DFT results

At the HISS level, interstitial oxygen near the interface between HfO2 and Si(001) (0.9 Å into the Si from interface 2, the lower (001) face of Si against HfO2, bonded to 2 Si at charge 0, bonded to 2 Si at charge -2, Fermi level at the VBM of Si, against O2 molecules) (remark: one site in one model; its rebonding leaves an atom further out short of a bond; not checked against measurements) shows a ΔE_f, charge state -1 of 0.26 eV. At the optB88-vdW//rev-vdW-DF2 level, a SiH2Cl surface species on the mixed Co–Si termination of CoSi(100) with cyclopentadienyl (Cp) preadsorbed at an areal density of 1.9 nm⁻² (1.56 nm² of surface per periodic cell) (remark: the same calculation in rev-vdW-DF2 missed its lab check on clean surfaces) shows a formation energy relative to SiH4(g), HCl(g) and H2(g) of -2.19 eV. At the DFT (r2SCAN) level, a neutral missing Al atom (V_Al) in IrAl (space group Pm-3m, No. 221) (remark: not checked against measurements; the ideal crystal is unstable in this method) shows a formation energy referenced to bulk Al of 1.37 eV. According to DFT (r2SCAN), interstitial H near the interface of Si3N4 on the polar faces of GaN (3.7 Å into the GaN from interface 1, the Ga face, (0001), of GaN against Si3N4, bonded to 1 N at charge +1, bonded to 2 Ga at charge -1, Fermi level at the VBM of GaN, against H2 molecules) (remark: one site in one model; not checked against measurements) has a ΔE_f, charge state +1 of -0.19 eV. At the RPBE//rev-vdW-DF2 level, SiH2I on PF3-covered, Si-terminated NiSi2(111) (PF3 coverage 1.7 nm⁻²) (1.15 nm² of surface per periodic cell) (remark: the same calculation in rev-vdW-DF2 missed its lab check on clean surfaces; an adsorbed state may be short-lived) shows a formation energy relative to SiH4(g), HI(g) and H2(g) of -1.03 eV and a change in E_ads with respect to the pristine surface (positive = less strongly bound) of -0.11 eV. At the HISS level, an In vacancy close to the interface between HfO2 and the In-terminated InAs(001) surface (3.5 Å into the InAs from interface 2, the lower cation-terminated (001) face of InAs against HfO2, at a site bonded to 4 As, Fermi level at the VBM of InAs, against tetragonal In) (remark: one site in one model; not converged with the cell's size; a hybrid's energy for a metal is a doubtful reference; not checked against measurements) shows a ΔE_f, charge state -1 of 3.75 eV. According to DFT (r2SCAN), interstitial hydrogen near the interface between Al2O3 and Si(001) (3.7 Å into the Si from interface 1, the upper (001) face of Si against Al2O3, bonded to 2 Si at charge +1, bonded to 1 Si at charge -1, Fermi level at the VBM of Si, against H2 molecules) (remark: one site in one model; its depth differs with its charge; not checked against measurements) has a ΔE_f, charge state +1 of 0.91 eV. At the DD-PBE0 level, interstitial oxygen in amorphous gallium zinc oxide (Ga:Zn = 5:1) (at a site where it rests at charge 0 as a peroxide ion, with O bonded to Ga at 1.90 Å, Ga at 2.23 Å, Zn at 2.36 Å, and O bonded to Ga at 1.96 Å, Ga at 2.08 Å, Fermi level at the conduction band minimum, against ½O2) (remark: a learned potential made the glass; not checked against measurements, and a related check on crystals missed; one site in one model; a lower form exists) shows a ΔE_f (charge -2) of -3.53 eV. According to HSE06 (relaxed in HSE06), F on O's site in amorphous In-Ga oxide (In:Ga = 1:5) (at an O site originally bonded to Ga at 1.84 Å, Ga at 1.90 Å, Ga at 1.98 Å, Fermi level at the conduction band minimum, against ½F2 and ½O2) (remark: a learned potential made the glass; not checked against measurements; one site in one model) has a ΔE_f (charge +1) of -0.32 eV. According to DFT (r2SCAN), extra H atom at an interstitial site near the amorphous La2O3/amorphous SiO2 interface (in a-La2O3 1.6 Å from interface 1, nearest neighbours 1 La + 1 O when q = +1, 3 La when q = -1, E_F set at the a-La2O3 valence-band edge, reference H2 molecules) (remark: one site in one model; its depth differs with its charge; not checked against measurements) has a ΔE_f, charge state +1 of -2.16 eV. At the rev-vdW-DF2 level, Co(PF3) adsorbed on Co/Si-terminated CoSi2(110) (remark: this method missed its lab check) shows a formation energy ΔE_f with respect to solid cobalt and gaseous HF, PH3 and H2 of -3.84 eV. At the HSE06 (relaxed in HSE06) level, interstitial Cl in a-InGaZnO4 cooled at a rate of 3 K ps⁻¹ (site where it sits as a chloride ion in charge state -1, Cl bonded to Ga at 2.41 Å and Zn at 2.42 Å, E_F at the CBM, relative to ½Cl2) (remark: a learned potential made the glass; not checked against measurements; one site in one model; includes a lasting rearrangement of the glass) shows a ΔE_f (charge -1) of -0.94 eV. According to hybrid DFT (HSE06), oxygen vacancy near the a-HfO2/a-Al2O3 interface (distance to interface 1 = 0.9 Å, in a-HfO2, neighbors 1 × Al, 2 × Hf, E_F − E_VBM(a-HfO2) = 0, μ from the O2 molecule) (remark: one site in one model; the defect moves or rebonds away from this site; not converged with the cell's size; a lower structure may be missing; not checked against measurements) has a ΔE_f, charge state +2 of -1.74 eV. At the optB88-vdW//rev-vdW-DF2 level, CH2CH2OH adsorbed on Mo(110) already carrying 8.9 Cl adatoms per square nanometre (1.12 nm² of surface per periodic cell) (remark: the same calculation in rev-vdW-DF2 missed its lab check on clean surfaces; the layer rearranges into a higher form than its reference, and a lower one may exist) shows a formation energy relative to CH4(g), H2O(g) and H2(g) of 2.56 eV and a change in E_ads with respect to the pristine surface (positive = less strongly bound) of 1.68 eV. At the r2SCAN+rVV10//rev-vdW-DF2 level, CN adsorbed on Al/Ru-terminated RuAl(110) (remark: the same calculation in rev-vdW-DF2 missed its lab check; the slab's lower magnetic state isn't used) shows a formation energy relative to CH4(g), NH3(g) and H2(g) of 1.86 eV. According to DFT (r2SCAN), carbon substituted for silicon near the interface of SiO2 with the (11-20) face of 4H-SiC (2.1 Å into the amorphous SiO2 from interface 2, at a site bonded to 4 O, Fermi level at the VBM of 4H-SiC, against graphite and Si) (remark: one site in one model; includes a wider rearrangement of the stack; its rebonding leaves an atom further out short of a bond; involves a charge that breaks a bond of the interface's own; not converged with the cell's size; its depth differs with its charge; not checked against measurements) has a ΔE_f, charge state -2 of 10.28 eV. At the rev-vdW-DF2 level, SiF on Si-terminated tetragonal WSi2(112) with 12.9 preadsorbed O atoms per nm² (1.24 nm² of surface per periodic cell) (remark: this method missed its lab check on clean surfaces; the surface itself rearranges; the layer rearranges into a higher form than its reference, and a lower one may exist; may include a further rebuilding of the surface) shows a formation energy relative to HF(g), SiH4(g) and H2(g) of -0.25 eV and a change in E_ads with respect to the pristine surface (positive = less strongly bound) of 1.04 eV. According to r2SCAN+rVV10//rev-vdW-DF2, PCH3 on Al/Cu-terminated η2-CuAl(001) (axis setting b < c < a) (remark: the same calculation in rev-vdW-DF2 missed its lab check) has a formation energy relative to CH4(g), PH3(g) and H2(g) of -0.68 eV. At the optB88-vdW//rev-vdW-DF2 level, Ni(PF3)3 adsorbed on Al-terminated NiAl(100) (remark: the same calculation in rev-vdW-DF2 missed its lab check; some starts fell apart, so it may be short-lived) shows a formation energy ΔE_f with respect to solid nickel and gaseous HF, PH3 and H2 of -7.89 eV. According to PBEsol on r2SCAN geometries, a neutral missing Si atom (V_Si) in TiSi (space group Pnma, No. 62) (remark: not checked against measurements) has a formation energy referenced to bulk Si of 3.01 eV. According to DFT (r2SCAN), an oxygen vacancy (V_O) in the vicinity of the β-Ga2O3(-201)/amorphous SiO2 interface (0.4 Å into the amorphous SiO2 from interface 2, at a site bonded to 2 Ga + 1 Si, Fermi level at the VBM of β-Ga2O3, against O2 molecules) (remark: one site in one model; not checked against measurements) has a ΔE_f, charge state +2 of -0.67 eV, a ΔE_f, charge state +1 of 1.84 eV and a ΔE_f, charge state 0 of 4.61 eV. According to optB88-vdW//rev-vdW-DF2, BH2 adsorbed on Ru(0001) precovered with 1.3 hfac per nm² (1.59 nm² cell, hfac: hexafluoroacetylacetonate) (remark: the same calculation in rev-vdW-DF2 missed its lab check on clean surfaces) has a formation energy w.r.t. BH3(g) + H2(g) of -2.14 eV. According to hybrid DFT (HSE06), interstitial H near the interface of Al2O3 on Al0.25Ga0.75N(0001) (5.1 Å into the amorphous Al2O3 from interface 1, the Ga face, (0001), of Al0.25Ga0.75N against Al2O3, bonded to 1 O at charge +1, bonded to 2 Al at charge -1, Fermi level at the VBM of Al0.25Ga0.75N, against H2 molecules) (remark: one site in one model; the H stays a proton, with its electrons on the stack's own atoms; not checked against measurements) has a ΔE_f, charge state 0 of 2.24 eV. At the r2SCAN+rVV10//rev-vdW-DF2 level, SiHSiH on Rh(100) (remark: the same calculation in rev-vdW-DF2 missed its lab check; an adsorbate has partly split) shows a formation energy w.r.t. SiH4(g) + H2(g) of -5.55 eV. According to DD-PBE0, an H-occupied O vacancy in amorphous In-Ti oxide with In:Ti = 5:1 (mean over sites, E_F = E_CBM, vs. ½O2 and ½H2) (remark: a learned potential made the glass; not checked against measurements; single trapped electrons weren't searched, and may be lower in hybrids) has a ΔE_f (charge +1) of 3.32 eV. According to HISS, an O vacancy near the interface of SiO2 on relaxed Si0.75Ge0.25(001) (0.0 Å into the amorphous SiO2 from interface 1, at a site bonded to 2 Si, Fermi level at the VBM of Si0.75Ge0.25, against O2 molecules) (remark: one site in one model; not checked against measurements) has a ΔE_f, charge state 0 of 4.85 eV. According to r2SCAN+rVV10//rev-vdW-DF2, a CH3C(CH2)NC(CH2)NCH(CH2)CH2 surface species on NiSi(010) with Ni and Si in the outermost layer (axis lengths b < a < c) (remark: the same calculation in rev-vdW-DF2 missed its lab check) has a formation energy relative to CH4(g), NH3(g) and H2(g) of 6.59 eV. According to HISS, a vacant O site near the interface of orthorhombic-phase HfO2(100) on amorphous SiO2 (0.7 Å into the orthorhombic HfO2 from interface 1, at a site bonded to 2 Hf, Fermi level at the VBM of orthorhombic HfO2, against O2 molecules) (remark: one site in one model; not checked against measurements) has a ΔE_f, charge state +1 of 1.30 eV and a ΔE_f, charge state 0 of 6.90 eV. According to optB88-vdW//rev-vdW-DF2, CCCHCC* on Al/Co-terminated CoAl(110) precovered with 5.5 AlCl/nm² (0.91 nm² of surface per periodic cell) (remark: the same calculation in rev-vdW-DF2 missed its lab check on clean surfaces) has a formation energy w.r.t. CH4(g) + H2(g) of 7.97 eV and a change in E_ads with respect to the pristine surface (positive = less strongly bound) of 0.93 eV. At the hybrid DFT (HSE06) level, an O-vacancy defect close to the HfO2-on-GaAs(001) interface (GaAs termination: Ga) (2.3 Å into the amorphous HfO2 from interface 2, the lower cation-terminated (001) face of GaAs against HfO2, at a site bonded to 3 Hf, Fermi level at the VBM of GaAs, against O2 molecules) (remark: one site in one model; the defect moves or rebonds away from this site; a charge may be bound only by the small cell; not checked against measurements) shows a ΔE_f, charge state +1 of 4.47 eV. At the DFT (r2SCAN) level, indium substituting for hafnium near the interface of amorphous HfO2 on amorphous In2O3 (5.4 Å from interface 1 into the amorphous HfO2 layer, 7 O neighbours, Fermi level at the valence-band maximum of amorphous In2O3, elemental references tetragonal In and hcp Hf) (remark: one site in one model; not checked against measurements) shows a ΔE_f, charge state -1 of 7.95 eV. At the HISS level, molecular O2 at an interstitial site in a-In-Ga-O (In:Ga atomic ratio 3:1) (at a site beside a void where it rests at charge 0 as a triplet O2 molecule, O–In bonds of 2.36 Å and 2.50 Å, Fermi level at the conduction band minimum, against O2 gas) (remark: a learned potential made the glass; not checked against measurements, and a related check on crystals missed; without dispersion; one site in one model; includes a lasting rearrangement of the glass) shows a ΔE_f (charge -1) of -0.51 eV and a ΔE_f (charge -2) of -1.10 eV.